Computed values

a PbBaSSe(11$\bar{2}$0) slab in R3m, rhombohedral (4.5 Å film) was studied in WC, where its ionization energy equals 4.1 eV.
A two-dimensional crystal of Ga$_{8}$TeSe$_{3}$S$_{4}$ was studied in DFT-LDA (remark: doubtful), where its ionization energy equals 6.1 eV.
a GeSiO$_{4}$(010) slab in Cmmm, orthorhombic (6.2 Å film) was studied in HSEsol, where its ionization energy equals 9.3 eV.
Within HSE06@PBE, a two-dimensional crystal of BiSbSeTe$_{2}$ in C2/m, monoclinic (3 layers) is found to have an ionization energy of 4.9 eV.
Within DFT (PBEsol), a cotunnite-type zirconium dioxide(001) slab in Pnma, orthorhombic (12.9 Å film) is found to have an ionization energy of 7.6 eV.
A two-dimensional crystal of Janus SnSSe in P3m1, trigonal (2 layers) was studied in PBE+D3 (remark: doubtful), where its ionization energy equals 6.4 eV.
Within DFT-LDA, a two-dimensional crystal of CdI2-type tin(IV) selenide (2 layers) is found to have an ionization energy of 6.1 eV.
Within r2SCAN+D3(BJ), an Al$_{2}$Ga$_{3}$P$_{5}$(11$\bar{2}$0) slab in R3m, rhombohedral (5.8 Å film) is found to have an ionization energy of 5.8 eV.
A two-dimensional crystal of In$_{3}$Al$_{3}$Se$_{4}$S$_{2}$ was studied in DFT (PBE) (remark: doubtful), where its ionization energy equals 6.1 eV.
Within r2SCAN+D3(BJ), a two-dimensional crystal of Mg$_{3}$Br$_{5}$Cl is found to have an ionization energy of 7.7 eV.
a sodium iodide(110) slab in Fm$\bar{3}$m, cubic (11.3 Å film) was studied in DFT (PBEsol), where its ionization energy equals 5.6 eV. When NaI (Fm-3m) is measured, the ionisation energy is 7.26 eV (photoelectric threshold).
a barium selenite(010) slab in P2$_{1}$/m, monoclinic (8.5 Å film) was studied in DFT (PBE), where its ionization energy equals 6.0 eV.
a GaB$_{2}$N$_{2}$As(010) slab in Cm, monoclinic (6.0 Å film) was studied in DFT-LDA (remark: doubtful: the cells may differ in a second way, such as a distortion that only some of them made, so their differences needn't come from the stated change), where its ionization energy equals 5.5 eV.
Within DFT (PBE), a rocksalt sodium bromide(110) slab in Fm$\bar{3}$m, cubic (16.7 Å film) is found to have an ionization energy of 6.0 eV.
Within PBEsol+D3, a ZnMgO$_{2}$(11$\bar{2}$0) slab in P3m1, trigonal (9.9 Å film) is found to have an ionization energy of 5.5 eV.
A (110) thin film of zinc tin antimonide (about 9 Å thick, with P for the outermost Sb) was studied in PBE+D3, where its ionization energy equals 4.9 eV.